At the RPBE//r²SCAN+rVV10 level, the removal of one surface atom as CoO(g) on initially bare CoSi2(111), ending in a Si-Co-Si trilayer, after adsorbing 3.6 O per nm² (1.10 nm² cell) (remark: not checked against measurements; a rebuilt layer, which a real surface needn't reach; an upper bound) shows an energy required for removal at the least strongly held site found, any ligands being taken from the surface of 7.00 eV.
According to hybrid DFT (HSE06), Os on Al's site in wurtzite AlN in P63mc (charge +3, spin 1, about C3v symmetry, nucleus: Al with 4 N at 1.86 to 2.01 Å, 3.23 Å from the atom with the most spin, mean of 3 alike) (remark: the isotropic part lacks core polarization) has a ²⁷Al isotropic hyperfine coupling constant of 2.13 MHz and an axial part b of the aluminum-27 hyperfine interaction (A∥ = A$_{iso}$ + 2b) of 1.66 MHz.
At the HSE06 on r²SCAN geometries level, a Zn atom (bonded to 4 O; to 5 O without the defect; 2.23 Å from the defect) at an O vacancy with one H 4.4 Å away (charge -1; as H on metal; the missing O was bonded to 2 In and 2 Zn; the metals nearest to the vacant site are In at 1.8 Å, In at 2.0 Å, Zn at 2.2 Å, Zn at 3.2 Å and In at 3.5 Å) in amorphous In-Zn mixed oxide with a molar In-to-Zn ratio of 2:1 (remark: such values missed their lab check; a learned potential made the glass; the structure isn't a minimum in HSE06; it may ionize in a larger cell; metals trap two of the electrons, and in HSE06 such forms are almost never as stable as charge +1) shows a QCC C_Q for Zn-67 of 47.6 MHz.
At the hybrid DFT (HSE06) level, As on O's site in α-Al2O3 in R-3c (net spin 1 μB at charge +2 and 0 μB at charge +1) (remark: one charge is never the lowest (negative U); such values missed their lab check) shows a ΔE$_{rel}$ at q = +2, initial geometry q = +1 of 1.35 eV, a Huang–Rhys factor S for relaxation in charge state +2 from the geometry of charge state +1 of 27, an effective vibrational quantum ħΩ at charge +2 along the generalized coordinate Q between charge states +2 and +1 of 40 meV, a ΔE$_{rel}$ at q = +1, initial geometry q = +2 of 1.46 eV, a Huang–Rhys factor S for relaxation in charge state +1 from the geometry of charge state +2 of 30 and an effective vibrational quantum ħΩ at charge +1 along the generalized coordinate Q between charge states +2 and +1 of 40 meV.
According to HSE06 + transition-state theory with a kT/h prefactor, a Si dangling bond (backed by three Si) near the interface of SiO2 on Si(001) (model 3) (0.8 Å into the Si from interface 2, total charge 0, reaction: Si• + HF → Si-F + H) (remark: one path at one site in one model; the released atom ends up bonded, not free; the products have a lower arrangement; not checked against measurements) has a base-10 logarithm of the reverse rate constant (s⁻¹) including zero-point energy at 125 °C of -3.4 and a base-10 logarithm of the reverse rate constant (s⁻¹) including zero-point energy at 400 °C of 3.5.
According to r²SCAN on r²SCAN+rVV10 geometries, a C atom (in C2H6ClO3Si; bonded to 3 H and O) of the adsorbed product of the step O-SiMe2Cl* + O3 → O-SiMeCl(OOOMe)* (earlier: SiMe2Cl2 binds at O-H and loses Cl as HCl) on hydroxylated α-cristobalite SiO$_2$(101) (single silanols, 4.9 OH/nm²) (coverage 0.61 per nm²) (remark: the product may have lower forms) has a Bader atomic charge q(C) in the electronic ground state of 0.51 e, a QTAIM charge of C in the presence of the core hole, including the hole's charge of -0.59 e and a Bader electron gain ΔN of the adsorbate in response to core ionization (overestimates the transferred charge) of 0.06.
According to r²SCAN+rVV10//rev-vdW-DF2, the reaction cyclo[C(CH3)CH2CH2CHCH]* → MeCpH* + H* on Si-terminated HfSi(210) (axes b < c < a) (MeCpH: 1-methylcyclopentadiene) (remark: the same calculation in rev-vdW-DF2 missed its lab check) has an activation barrier relative to the adsorbed reactant of 0.63 eV.
At the LAK ΔSCF on r²SCAN geometries level, an O atom (neighbours Zn at 2.00 Å (which has 4 O), In at 2.10 Å (6 O), In at 2.12 Å (5 O); 3.22 Å from the defect) at an O vacancy holding one H (charge +1; as H on metal; the missing O was bonded to 3 In and 1 Zn; nearest metals In at 2.1 Å, In at 2.2 Å, In at 2.6 Å, Zn at 3.3 Å and In at 3.4 Å) in amorphous In-Zn mixed oxide with a molar In-to-Zn ratio of 5:1 (remark: not checked against measurements; a learned potential made the glass; without the cell's charged background, about 0.2 eV higher per unit of positive charge) shows an O 1s core-level shift (CLS) from the mean O binding energy in the pristine film of 0.03 eV.
At the PW6B95-D3(BJ)//ωB97X-D3(BJ) level, MoF$_5$ + CH$_3$CH(CH$_3$)OH → Mo(CH$_3$CH(CH$_3$)O)F$_4$ + HF (protonolysis, gas phase) (remark: the same calculation in ωB97M-V missed its lab check on transition metals' reaction enthalpies) shows an enthalpy of reaction at 298 K of -39.5 kJ mol⁻¹.
According to r²SCAN on HSE06 geometries, a Si–vacancy defect pair (Si$_\text{B}$–Va$_\text{B}$) in c-BN (charge +1, spin 3/2, about Cs symmetry, nucleus: N with 3 B at 1.53 Å, with the most spin) has a ¹⁴N quadrupole coupling constant e²qQ/h of 2.65 MHz and a N↑ − N↓ in the atom's Voronoi cell of 0.680 electrons.
According to HSE06 on r²SCAN+rVV10 geometries, polar orthorhombic (Pca21) Hf0.25Zr0.75O2 with Sr on 3.12% of the cation sites and compensating vacancies on 1.56% of the O sites (stress-free, one quasi-random Zr24Hf7SrO63 cell, uniform polarization reversal with oxygen crossing the cation planes, through Pbcm) (remark: not checked against measurements) has a ΔE$_{sw}$ (switching barrier) of 165.7 meV per formula unit.
At the DFT (r2SCAN) level, Al on Y's site next to interstitial O in cubic Y2O3 in Ia-3 (charge 0, on the Y site with 6 O at 2.25 to 2.33 Å) shows a partial charge q from Bader analysis of one O atom 2.7 Å away from the defect center, the higher in signed value of 2 types there of -1.43 e, a Bader charge of one Y atom 3.2 Å from the defect center of 2.21 e, a q$_{Bader}$(Y) averaged over 2 atoms 3.4 Å from the defect center of 2.21 e, a q$_{Bader}$(Y) averaged over 3 atoms 3.6 Å from the defect center of 2.20 e, a Bader charge of one O atom 3.6 Å from the defect center of -1.46 e and a q$_{Bader}$(O) averaged over 2 atoms 3.9 Å from the defect center of -1.46 e.
According to DD-PBE0 on HSE06 geometries, a Li–S defect pair (Li$_\text{Ga}$–S$_\text{N}$) in hexagonal GaN (charge 0, spin 1/2, about Cs symmetry, nucleus: Ga with 4 N at 1.94 to 1.95 Å, 3.52 Å from the atom with the most spin) (remark: the isotropic part lacks core polarization) has a ⁶⁹Ga isotropic hyperfine coupling of -10.3 MHz and a ⁶⁹Ga anisotropic hyperfine parameter b (A∥ = a + 2b) of 0.47 MHz.
According to HSE06 ΔSCF on r²SCAN+rVV10 geometries, a surface N atom (bonded to 2 Si, and to Ga of the adsorbate; 0.2 Å below the adsorbate-free surface's top heavy atom) beside intact adsorbed GaEt3 on beta-Si$_3$N$_4$ (0001) (clean surface) (coverage 0.67 per nm²) (remark: its lab check passed, but had no case like this; the surface is metastable, as it has a lower form; partly dissociated, with a bond stretched by over 18%; at best metastable, as a reacted form is lower) has a binding energy E$_b$ of the nitrogen 1s level with respect to the vacuum level of the surface without adsorbates (calibrated to one measured line) of 403.01 eV and a nitrogen 1s core-electron binding energy shift (ΔCEBE) from the same level in the substrate of 0.35 eV.
At the DFT (r2SCAN) level, the Pd-site vacancy at the Si-terminated surface of the MnP-type PdSi(011) slab (ideal cut, lowest-energy termination) (remark: not checked against measurements; its lowest form is Si vacancy plus Si on Pd's site; this ideal face wouldn't be stable in equilibrium) shows an effective formation energy E$_f$,eff at T = 300 °C, referenced to the stoichiometric bulk of 0.24 eV.
At the HSE06 on r²SCAN geometries level, an O atom (bonded to 2 Ga and 1 Zn; 3.27 Å from the defect) at an O vacancy (charge +2; the missing O was bonded to 2 Ga and 1 Zn; nearest metals Ga at 2.0 Å, Ga at 2.4 Å, Zn at 2.9 Å, Ga at 3.0 Å and Zn at 3.7 Å) in amorphous Ga-Zn oxide (Ga:Zn = 2:1) (remark: such values missed their lab check; a learned potential made the glass; includes a lasting rearrangement of the glass) shows an electric quadrupole coupling constant C_Q of the O-17 nucleus of 4.60 MHz.
At the LC-ωPBE-D3(BJ)/SMD//B3LYP-D4 level, hydrolysis of the Si–O bond in SiF$_3$-OGa(OH)$_2$(H$_2$O) (gallium silicate cluster model) by water in aqueous solution (3 further explicit waters, in pure water, associative path) (remark: this method missed its lab check; includes the metal's uptake of water; the metal may hold too few waters; forms with a further bridge, which can be much lower, were left out) shows a Gibbs energy ΔG of the post-reactive complex relative to the reactants at infinite separation (25 °C) of 0.2 kJ mol⁻¹.
At the PBEsol (partly with r²SCAN force constants) + T-matrix level, a substitutional Ga impurity at the Mg site (Ga$_\text{Mg}$) in rock-salt MgO (charge +1) (remark: not checked against measurements; the defect's scattering is probably a little low; a charged defect's resonance can depend on the cell's size) shows a lowest frequency of resonant phonon scattering, identified from phase shifts, sharp or broad of 5.9 THz.
According to LAK on r²SCAN geometries, an In atom (bonded to 5 O; 2.46 Å from the defect) at an O vacancy with one H 4.6 Å away (charge -1; as H on metal; the missing O was bonded to 3 In and 1 Zn; the metals nearest to the vacant site are In at 1.7 Å, In at 2.3 Å, In at 2.5 Å, In at 2.5 Å and Zn at 3.5 Å) in amorphous In-Zn mixed oxide with a molar In-to-Zn ratio of 1:1 (remark: such values missed their lab check, which had only other elements; a learned potential made the glass; it may ionize in a larger cell; metals trap two of the electrons, and in HSE06 such forms are almost never as stable as charge +1; the sign means little, as η is near 1) has a quadrupole coupling constant C_Q of ¹¹⁵In of 157 MHz.
According to DFT (r2SCAN), a substitutional Ta impurity at the Zn site (Ta$_\text{Zn}$) in ordered Mg$_{0.25}$Zn$_{0.75}$Se in P$\bar{4}$3m (an ordered alloy) has a Q$_{Bader}$(Ta), q = +3 of 1.94 e, a Q$_{Bader}$(Ta), q = +2 of 1.75 e and a Q$_{Bader}$(Ta), q = +1 of 1.51 e.
According to r²SCAN+rVV10//rev-vdW-DF2, Ru(PF3)2 adsorbed on Al/Ru-terminated RuAl(110) (remark: the same calculation in rev-vdW-DF2 missed its lab check; a pose with a barely broken bond is lower; some starts fell apart, so it may be short-lived; the slab's lower magnetic state isn't used) has a ΔE$_f$ [Ru(s), HF(g), PH$_3$(g), H$_2$(g) reference] of -5.35 eV.
According to DFT (r2SCAN), a Li–Si defect pair (Li$_\text{Ga}$–Si$_\text{Ga}$) in β-Ga$_2$O$_3$ in C2/m (charge -1, at a 4-fold site of Ga and a 6-fold site of Ga, C1 symmetry, local vibrational mode: the 3rd highest of 4, mainly a stretch of O-Si) (remark: its lab check passed, but had no case like this) has a harmonic vibrational frequency of 860 cm⁻¹, a harmonic wavenumber for ²⁸Si → ³⁰Si isotopic substitution at the Si atom of the defect of 853 cm⁻¹ and a ¹⁸O-labelled mode wavenumber in the harmonic approximation (label replacing one ¹⁶O at 1.65 Å from the Si of the defect) of 839 cm⁻¹.
At the TASK level, In_Hf defect near the interface between amorphous HfO$_2$ and the amorphous InGaZn$_4$O$_7$ beneath it (1.1 Å into the amorphous HfO2 from interface 2, at a site bonded to 6 O) (remark: one site in one model; shallow levels aren't counted) shows a stable charge state q at E$_F$ = E$_V$ (amorphous InGaZn$_4$O$_7$) of 1 e and a stable charge state at the CBM of amorphous InGaZn$_4$O$_7$ of -1 e.
At the r²SCAN with HSE06 band edges level, a substitutional Nb impurity at the Al site (Nb$_\text{Al}$) in YAl$_3$N$_4$ in Cm (an ordered alloy, on the 2a site with 4 N neighbours at a mean 1.95 Å, with the pure elements as reservoirs) (remark: not checked against measurements) shows a midgap formation energy of 0.53 eV and a lowest-formation-energy charge state at midgap of 2 e.
At the B2GP-PLYP-D3(BJ)//ωB97X-D3(BJ) level, the gas-phase dissociative electron attachment e⁻ + ZrH(iPr)3 → ZrH(iPr)2⁻ (rearranged) + iPr (remark: not checked against measurements; a ground state's spin is unsure) shows an E$_{th}$ (thermochemical, 0 K) of 2.43 eV.
According to G0W0@ωB97X-D3(BJ)//ωB97X-D3(BJ), gaseous Zr(NHMe)(NMe2)3 (name: tris(dimethylamido)(methylamido)zirconium) (remark: not checked against measurements) has a BE of occupied level 19 (levels counted from the highest, degeneracies grouped) of 25.9 eV, a BE of occupied level 20 (levels counted from the highest, degeneracies grouped) of 26.7 eV and a BE of occupied level 21 (levels counted from the highest, degeneracies grouped) of 35.6 eV.
At the PBEsol on r²SCAN geometries level, zinc interstitial in amorphous TaB$_2$ (relaxed from the largest voids, mean over sites) (remark: not checked against measurements; a learned potential made the glass) shows a solution energy with bulk zinc as the reference state of 1.09 eV.
According to harmonic transition-state theory on RPBE//rev-vdW-DF2, the conversion of surface-bound Al(CH$_3$)$_2$ and CoCl$_2$ into surface-bound Al(CH$_3$)$_2$Cl and CoCl on Co(0001) (remark: the path may rise further; only an estimate, as no saddle converged; a reactant or product has no intact minimum; further bonds break past the saddle) has a log10 k$_{fwd}$ (s⁻¹ per site, unit coverages) at 200 °C of 7.2, a log10 k$_{fwd}$ (s⁻¹ per site, unit coverages) at 300 °C of 8.1 and a log10 k$_{fwd}$ (s⁻¹ per site, unit coverages) at 400 °C of 8.8.
At the hybrid DFT (HSE06) level, C on O's site with added F near the interface of amorphous Al2O3 on amorphous InGaZnO4 (1.2 Å into the amorphous InGaZnO4 from interface 1) (remark: one site in one model; one charge is only metastable; the glass itself may hold the carrier; the defect moves or rebonds away from this site; includes a wider rearrangement of the stack; its depth differs with its charge; this method missed its lab check) shows a defect level (+1/0) above E$_V$ of a-InGaZnO$_4$ of 2.93 eV.
At the r²SCAN+rVV10 level, a 6-atom Ag cluster on W(110), with half a layer of O in threefold hollows (2×1) (lowest heaped or upright form) shows a minimum Ag-Ag interatomic distance in the cluster of 2.68 Å, a shortest adsorbate–O(surface) distance of 2.45 Å, a net Bader charge of the cluster of -0.05 e, a net spin magnetisation of the cluster by Hirshfeld partitioning of 0.0 μ_B and a cluster adhesion energy referenced to the unrelaxed gas-phase cluster in its supported shape (positive means bound) of 8.08 eV.
According to optB88-vdW on rev-vdW-DF2 geometries, an ordered monolayer of the thiol C12H26S (R-SH → RS* + ½ H2, R = dodecyl) on clean Re(0001) single-crystal surface (5.08 molecules per nm², 1 per cell) (remark: not checked against measurements; noisy by about 0.05 eV) has a work function of the unfunctionalized surface of 5.25 eV.
At the HSE06 on r²SCAN geometries level, an O atom (bonded to 1 In and 2 Ga; 3.88 Å from the defect) at an O vacancy holding one H (charge -1; as H on metal; the missing O was bonded to 1 In and 2 Ga; nearest metals Ga at 1.7 Å, In at 1.8 Å, Ga at 2.2 Å, Ga at 3.2 Å and Ga at 3.3 Å) in amorphous In-Ga mixed oxide with a molar In-to-Ga ratio of 1:5 (remark: such values missed their lab check; a learned potential made the glass; metals trap two of the electrons, and in HSE06 such forms are almost never as stable as charge +1) shows an electric quadrupole coupling constant C_Q of the O-17 nucleus of 6.13 MHz.